Calculated properties

silver gallium tin telluride Ag2GaSnTe4 (Fmm2) / r²SCAN+rVV10 / wavelength (dip in reflectance) 670 nm / reflectance (dip in reflectance) 25 %
intermetallic Ho6FeBi2 (P-62m) / r²SCAN+rVV10 / wavelength (dip in reflectance) 480 nm / reflectance (dip in reflectance) 40 %